First-principles data

Compound	System	Method	Remark	Result
wurtzite AlN with Sc on 16.7% of the cation sites	(0001) film at +1% biaxial strain, one quasi-random Al40Sc8N48 cell, lowest unconstrained path found for polarization reversal in 48 formula units	DFT (PBEsol)	not checked against measurements	transition-state energy for polarization switching, relative to the initial polar state 71.6 meV per formula unit
ZrO2 (polar orthorhombic, Pca2_1) co-doped with Y on 6.25% and Sc on 6.25% of cation sites, with charge-compensating vacancies on 3.12% of the O sublattice	σ = 0, Zr28Y2Sc2O62 SQS (one configuration), lowest path found for P reversal of 32 f.u., no constraint on the path	DFT (PBEsol)	not checked against measurements; a more distorted form of the stress-free polar phase is lower	transition-state energy for polarization switching, relative to the initial polar state 19.3 meV per formula unit
Al,Nb-codoped polar orthorhombic HfO2 (Pca2₁) with 3.12% Al and 3.12% Nb on the cation sites	σ = 0, Hf30AlNbO64 SQS (one configuration), lowest path found for P reversal of 32 f.u., no constraint on the path	r²SCAN+rVV10	not checked against measurements	transition-state energy for polarization switching, relative to the initial polar state 59.0 meV per formula unit
polar orthorhombic (Pca21) ZrO2 with Ca on 3.12% of the cation sites and compensating vacancies on 1.56% of the O sites	Zr31CaO63 SQS (one configuration), (111) film strained biaxially by -2%, collective polarization reversal, anions crossing the cation planes, Pbcm-mediated	r2SCAN meta-GGA	not checked against measurements	transition-state energy for polarization switching, relative to the initial polar state 130.2 meV per formula unit; reaction energy of polarization switching, E_final − E_initial, without dopant rearrangement 0.6 meV per formula unit; P_sp (half the switching charge along c) 65.1 μC/cm2
polar orthorhombic HfO2 (space group Pca2_1) with 3.12% of the cations replaced by Ta and 1.56% of the anions replaced by N	stress-free, one Hf31TaO63N SQS, homogeneous ferroelectric reversal, oxygen shifting across the cation planes via the Pbcm phase	DFT (PBEsol)	not checked against measurements	transition-state energy for polarization switching, relative to the initial polar state 161.1 meV per formula unit; reaction energy of polarization switching, E_final − E_initial, without dopant rearrangement 2.7 meV per formula unit; P_sp (half the switching charge along c) 67.6 μC/cm2
polar orthorhombic (Pca21) Hf0.5Zr0.5O2 with Cd on 3.12% of the cation sites and compensating vacancies on 1.56% of the O sites	stress-free, one quasi-random Zr16Hf15CdO63 cell, uniform polarization reversal with oxygen crossing the cation planes, through Pbcm	HSE06 on r²SCAN+rVV10 geometries	not checked against measurements	transition-state energy for polarization switching, relative to the initial polar state 178.4 meV per formula unit
Pca2₁ HfO2	film orientation (111), biaxial strain +1%, switching mode uniform, path via Pbcm with O through the cation planes	HSE06 on r²SCAN+rVV10 geometries	not checked against measurements	transition-state energy for polarization switching, relative to the initial polar state 207.7 meV per formula unit
wurtzite GaN with Ca on 8.33% of the cation sites and Hf on 8.33% of the cation sites	stress-free, one quasi-random Ga40Ca4Hf4N48 cell, lowest unconstrained path found for polarization reversal in 48 formula units	HSE06 on r²SCAN+rVV10 geometries	not checked against measurements	transition-state energy for polarization switching, relative to the initial polar state 85.0 meV per formula unit
polar orthorhombic (Pca21) Hf0.5Zr0.5O2 with Mg on 6.25% of the cation sites and compensating vacancies on 3.12% of the O sites	stress-free, single Hf15Zr15Mg2O62 special quasirandom structure, collective polarization reversal through the nonpolar tetragonal intermediate	DFT-LDA	not checked against measurements; the tetragonal structure is distorted	transition-state energy for polarization switching, relative to the initial polar state 26.7 meV per formula unit; reaction energy of polarization switching, E_final − E_initial, without dopant rearrangement 6.1 meV per formula unit; P_sp (half the switching charge along c) 47.7 μC/cm2
Hf0.5Zr0.5O2:Ge (Pca2₁, Ge on 6.25% of cation sites)	(111) film, 0% biaxial strain, Hf15Zr15Ge2O64 SQS cell, homogeneous polarization switching via the tetragonal phase	HSE06 on r²SCAN+rVV10 geometries	not checked against measurements	transition-state energy for polarization switching, relative to the initial polar state 26.4 meV per formula unit
polar orthorhombic (Pca21) Hf0.5Zr0.5O2 with Y on 6.25% of the cation sites and compensating vacancies on 1.56% of the O sites	(111) film at -2% biaxial strain, one quasi-random Hf15Zr15Y2O63 cell, uniform polarization reversal with the polar and spacer layers swapping roles	HSE06 on r²SCAN+rVV10 geometries	not checked against measurements	transition-state energy for polarization switching, relative to the initial polar state 39.6 meV per formula unit
wurtzite Al0.67Sc0.33N with Y on 8.33% of the cation sites	(0001) film at +3% biaxial strain, one quasi-random Al28Sc16Y4N48 cell, lowest unconstrained path found for polarization reversal in 48 formula units	DFT-LDA	not checked against measurements	transition-state energy for polarization switching, relative to the initial polar state 23.0 meV per formula unit